Within GGA-PBE, SbTaO<sub>4</sub> in Pnna is found to have a ΔE<sub>f</sub> of -2.22 eV/atom.
Within LAK, SiGe3C2O2S2 in P1 (remark: doubtful: it includes the strain energy of another functional's geometry) is found to have a ΔE<sub>f</sub> of -0.44 eV/atom.
Within MACE-MPA-0 (machine-learned potential), Cd<sub>3</sub>BaO<sub>4</sub> in Pm-3m is found to have a ΔE<sub>f</sub> of -1.35 eV/atom.
Within PET-OMat-S (machine-learned potential), chalcopyrite MgGeAs<sub>2</sub> is found to have a ΔE<sub>f</sub> of -0.26 eV/atom.
ordered KAgSi<sub>0.5</sub>Ge<sub>0.5</sub>O<sub>3</sub> in C2 was studied in SevenNet-l3i5 (machine-learned potential), where its ΔE<sub>f</sub> equals -1.54 eV/atom.
Within SevenNet-0 (machine-learned potential), In<sub>5</sub>Sb<sub>4</sub>Bi in Imm2 is found to have a ΔE<sub>f</sub> of -0.09 eV/atom.
ordered CsBr<sub>0.5</sub>I<sub>0.5</sub> in P4/mmm was studied in r2SCAN+D3(BJ) (remark: doubtful: it includes the strain energy of another functional's geometry), where its ΔE<sub>f</sub> equals -2.09 eV/atom.
A free-standing 2D crystal of ordered In<sub>0.25</sub>Ga<sub>0.75</sub>S was studied in r²SCAN, where its ΔE<sub>f</sub> equals -0.75 eV/atom.
HfZr2Ti3NiAl2 in Amm2 was studied in SevenNet-0 (machine-learned potential), where its ΔE<sub>f</sub> equals -0.30 eV/atom.
Within SCAN, ReCrCa<sub>2</sub>O<sub>6</sub> in Fm-3m (remark: doubtful: it includes the strain energy of another functional's geometry) is found to have a ΔE<sub>f</sub> of -2.56 eV/atom.
HgCd2S2Se in P3m1 was studied in PBE+D4, where its ΔE<sub>f</sub> equals -0.49 eV/atom.
ScGe<sub>2</sub>SbTe<sub>5</sub> in P3m1 was studied in rVV10, where its ΔE<sub>f</sub> equals -0.40 eV/atom.
CdPbTe<sub>2</sub> in R-3m was studied in GGA-PBEsol (remark: doubtful: it includes the strain energy of another functional's geometry), where its ΔE<sub>f</sub> equals -0.30 eV/atom.
Within PBE+D3(BJ), ZrHf<sub>2</sub>S<sub>6</sub> in C2/m is found to have a ΔE<sub>f</sub> of -1.70 eV/atom.
In3P2Sb in P3m1 was studied in PET-OMat-S+D3(BJ) (machine-learned potential), where its ΔE<sub>f</sub> equals -0.09 eV/atom.
MgCd3Zn4O8 in P3m1 was studied in MACE-MPA-0 (machine-learned potential), where its ΔE<sub>f</sub> equals -1.53 eV/atom.